DFT results

| Compound | Symmetry | System | measured | Functional | Remark | Result |
|---|---|---|---|---|---|---|
| In2GeTe | I-42d | -1.6% biaxial strain in the (001) plane | - | r²SCAN | - | strain energy per atom 3.266 meV per atom; direction-averaged in-plane stress σ_ip (positive for tension) -1.018 GPa |
| Mo2W2Se5Te3 | P3m1 | - | - | r2SCAN+rVV10 | - | E_form -0.47 eV per atom |
| Al6GaP3As4 | R3m | - | - | SCAN+rVV10 | - | atomic volume 21.6 Å3/atom |
| Pb3SnS8 | R-3 | - | - | r²SCAN | doubtful | m_e* 0.70 m0 |
| HgRuSrH6 | R3m | - | - | WC | - | atomic volume 11.0 Å3/atom |
| Al2InB2N5 | Imm2 | - | - | GGA-PBEsol | doubtful | directionally averaged hole effective mass (harmonic mean) 0.755 m0 |
| GaPt2Hf2Sb | I-42d | - | - | GGA-PBEsol | - | lowest zone-center optical phonon frequency (negative if imaginary) 94.15 cm-1 |
| vanadium aluminium carbide MAX phase | P6_3/mmc | +1.5% [1-100] uniaxial strain | - | HSE | - | near-Fermi-level density of states (DOS, window half-width ≈ 0.2 eV) 0.424 states/eV per atom; strain energy per atom 2.532 meV per atom; uniaxial stress (+ tensile, − compressive) 4.468 GPa |
| Si5C3Ge2 | I-4m2 | under biaxial strain of -0.8% in the (001) plane | - | HISS | doubtful | strain energy per atom 1.619 meV per atom |
| SnPbSe2 | R3m | - | - | revPBE0 | - | calculated bandgap 1.63 eV |
| Ba5Sb2OS | P4/mmm | - | - | MACE-MPA-0 (machine-learned potential) | - | lowest zone-center optical phonon frequency (negative if imaginary) -98.03 cm-1 |
| Mn2CdHgS3Se | Pm | - | - | r²SCAN | not the ground state | directionally averaged hole effective mass (harmonic mean) 0.286 m0; max. atomic spin moment m_s 4.418 μ_B |
| AlFe4VGe2 | R-3m | - | - | PET-OMat-S (machine-learned potential) | - | lowest zone-center optical phonon frequency (negative if imaginary) 157.0 cm-1 |
| WCrN2 | Pmm2 | - | - | r²SCAN | - | ρ 11.87 g/cm³; mean nearest-neighbour (NN) spacing 2.105 Å; lattice parameter along the a axis 2.757 Å; unit-cell edge length b 2.787 Å; cell length c 4.803 Å; average distance from the Cr site to its 6 nearest neighbors 2.101 Å |
| In3AlCd2Y6 | I4mm | - | - | r²SCAN | - | ρ 6.045 g/cm³; mean nearest-neighbour (NN) spacing 3.212 Å; lattice parameter along the a axis 5.244 Å; cell length c 22.57 Å; average distance from the Cd site to its 8 nearest neighbors 3.218 Å |
| PtSiP2 | P-4m2 | - | - | LDA | - | E_form -0.35 eV per atom |
| hexagonal diamond Si | P63/mmc | +0.75% biaxial strain in the (0001) plane | - | r²SCAN | - | strain energy per atom 1.685 meV per atom; direction-averaged in-plane stress σ_ip (positive for tension) 1.770 GPa |
| PdSi2 | I4/mcm | - | - | SevenNet-0 (machine-learned potential) | - | elastic stiffness constant C11 178.0 GPa; elastic stiffness constant C12 173.0 GPa; elastic stiffness constant C13 67.44 GPa; elastic stiffness constant C33 141.6 GPa; elastic stiffness constant C44 -2.83 GPa |
| RhYH6 | R-3m | - | - | HSE | - | calculated minimum direct band gap 2.977 eV |
| CrW3 | Fm-3m | - | - | HSE | - | near-Fermi-level density of states (DOS, window half-width ≈ 0.2 eV) 0.389 states/eV per atom; G_VRH 161.5 GPa; Hill Young's modulus E_H 412.9 GPa; elastic stiffness constant C11 572.4 GPa; elastic stiffness constant C12 179.8 GPa; elastic stiffness constant C44 141.7 GPa |
| AlZn2LiO4 | I-42m | - | - | rigid-ion Morse (force field) | - | atomic volume 10.8 Å3/atom |
| δ-Al3Pd2 | - | - | - | GGA-PBEsol | - | atomic volume 15.8 Å3/atom |
| Sn2AuAg3 | P-3m1 | fixed Pd3AuSn2 cell | - | r²SCAN | - | near-Fermi-level density of states (DOS, window half-width ≈ 0.2 eV) 0.322 states/eV per atom; polarization-averaged intraband plasma energy 7.185 eV; intraband plasma energy for polarisation parallel to the basal plane 7.054 eV; unscreened plasma frequency along c 7.441 eV; direction-averaged ρλ 10.21 10⁻¹⁶ Ω m²; resistivity–mean free path product in the basal plane 10.63 10⁻¹⁶ Ω m² |
| RuB | P63/mmc | - | - | PBEsol+SOC | - | lowest zone-center optical phonon frequency (negative if imaginary) 209.0 cm-1 |
| Cd3Hg2S4Se | R3m | (0001) biaxial strain, ε_∥ = +3%, ε_⊥ = 0 | - | HISS | - | calculated bandgap 1.08 eV |
| InGa2P2As | P1 | - | - | OFR2 | - | calculated bandgap 0.93 eV |
| Ti3S | Cmcm | - | - | OFR2 | - | near-Fermi-level density of states (DOS, window half-width ≈ 0.2 eV) 0.723 states/eV per atom |
| AlNaCs2BrF5 | I4mm | - | - | HSE | doubtful: it includes the strain energy of another functional's geometry | E_form -2.94 eV per atom |
| CuSn2 | Fm-3m | - | - | GGA-PBEsol | - | E_form -0.01 eV per atom |
| Y4HfZrZn6 | C2/m | - | - | LDA | doubtful: it includes the strain energy of another functional's geometry | E_form -0.26 eV per atom |
| In2Al3PAs4 | I-4m2 | at 2 GPa | - | r²SCAN | without LO-TO splitting | highest-frequency Γ mode without LO–TO splitting 422 cm-1 |
| tetragonal zirconium(IV) oxide | - | +1% [001] uniaxial strain | unstrained ZrO2 (tetragonal (Y-TZP), P42/nmc): thermal conductivity = 3 W/(m K) (ceramic, yttria-stabilised); unstrained ZrO2 (tetragonal, P42/nmc): thermal conductivity = 2.5 W/(m K) (ceramic, 293 K, Y2O3-stabilised (Y-TZP)) | GGA-PBEsol | - | lowest zone-center optical phonon frequency (negative if imaginary) 105.5 cm-1; direction-averaged lattice contribution to the thermal conductivity at 300 K 5.115 W/(m·K); κ_ph(300 K) perpendicular to the c axis 5.719 W/(m·K); lattice contribution to the c-axis thermal conductivity at 300 K 3.906 W/(m·K); mean phonon thermal conductivity κ_ph at 300 K, excluding phonon-isotope scattering 5.132 W/(m·K) |